Calculated properties

PBEsol predicts that V4AlB5 (space group Amm2) (at 3 GPa) has a DOS near E_F (about ±0.2 eV) of 0.462 states/eV per atom.
PBEsol predicts that ErPt2Zn3 (space group P6/mmm) has a D_calc of 12.40 g/cm³, an average nearest-neighbour interatomic distance of 2.668 angstrom, a lattice parameter along the a axis of 5.262 angstrom, a length of lattice vector c of 4.206 angstrom and a mean distance d_avg of the 18 nearest atoms from the Er site of 3.258 angstrom.
AM05 predicts that Ru2AgNiAl4 (space group P4mm) has a DOS near E_F (about ±0.2 eV) of 0.511 states/eV per atom.
PBEsol gives Ti2Pt3 (space group Cmcm) a DOS near E_F (about ±0.2 eV) of 0.653 states/eV per atom.
r2SCAN gives Rh7Si (space group Fm-3m) a formation energy from the elements of -0.21 eV per atom.
PBEsol gives NaInBiH (space group P63mc) a cell volume per atom of 25.4 A^3/atom.
HSE06 predicts that BaCr2O5 (space group Pmmn) (+4.5% uniaxial strain parallel to [001]) has a d_max from O to its first coordination shell of 1.993 angstrom and an average lateral strain of -1.007 %.
HSE06 predicts that CsScS2 (space group P63/mmc) has a computed direct band gap of 3.601 eV.
r2SCAN gives MnBAsO (space group Pmc21) (at 12 GPa) a max. atomic spin moment m_s of 3.462 μ_B.
MACE-MPA-0 (machine-learned potential) predicts that TaCu5 (space group P-62m) has a Hill shear modulus of 56.00 GPa, a Hill-averaged Young's modulus of 150.5 GPa, a relative energy E_rel (reference: P4/mmm structure) of 32.08 meV atom⁻¹, a polycrystalline Poisson's ratio ν (Hill average) of 0.344, an aggregate compressional wave velocity V_P of 4.699 km/s and a transverse acoustic velocity v_T in polycrystalline form of 2.294 km/s.
r2SCAN+D3(BJ) predicts that C28H24N2O4S4 (space group P-1) (at 1 GPa) has an effective mass of electrons of 1.85 m_0.
EV93 gives YHf2Co3 (space group P4/mmm) a spin polarisation of the electronic states near the Fermi level of 33.96 %.